Crystal  Symmetry  Theory  Result
Li2Ba2AsBi  Pmma  DFT-HSE06  density 5.235 g/cm³; mean distance to the nearest neighbour 2.970 Å
Ga2GeSe5  Cmcm  DFT-r2SCAN  density 4.539 g/cm³; mean distance to the nearest neighbour 2.403 Å; lattice constant a 5.812 Å; lattice constant b 13.85 Å; lattice constant c 11.03 Å; mean distance from the Se site to its first shell of neighbours 2.638 Å
LaPdAl  P-6m2  DFT-r2SCAN  density 6.361 g/cm³; mean distance to the nearest neighbour 2.818 Å; lattice constant a 4.463 Å; lattice constant c 4.120 Å; mean distance from the Al site to its 3 nearest neighbours 2.577 Å
Mg2TlAl2  P2/m  DFT-PBEsol  density 4.934 g/cm³; mean distance to the nearest neighbour 2.844 Å; lattice constant a 4.460 Å; lattice constant b 3.171 Å; lattice constant c 7.633 Å; β of the conventional cell 106.9 °